Computed values

When rhombohedral ordered CaS0.5Se0.5 (R-3m, rhombohedral) (+1.5% uniaxial strain along [0001], other dimensions held) is calculated with LDA, the computed direct gap Eg,dir is 2.746 eV.
When hexagonal ScInSe2 (P63/mmc, hexagonal) (-1% biaxial strain in the (0001) plane) is calculated with PET-OMat-S (machine-learned potential), the energy relative to the unstrained structure is 1.260 meV/atom and the mean in-plane normal stress in the tension-positive convention is -0.783 GPa.
We ran BEEF-vdW on orthorhombic Ca2Rh3 (Immm, orthorhombic) (remark: doubtful: it includes the strain energy of another functional's geometry) and found that its enthalpy of formation is -0.33 eV/atom.
We ran HSE06 on tetragonal SrZrN2 (P4/nmm, tetragonal) and found that its computed E_gap is 2.31 eV.
We ran WC on tetragonal ZrInSe (P4/nmm, tetragonal) and found that its density of electronic states g(E) within roughly 0.2 eV on either side of the Fermi level is 0.519 states/eV per atom.
When tetragonal Ti4MoRu3 (P4/mmm, tetragonal) is calculated with GGA-PBEsol, the enthalpy of formation is -0.59 eV/atom.
We ran r²SCAN on rhombohedral SrSn2Sb2 (R-3m, rhombohedral) and found that its cell volume per atom is 38.5 Å^3/atom.
When monoclinic YSc3O8 (Cm, monoclinic) is calculated with GGA-PBEsol, the bulk modulus B0 is 178 GPa.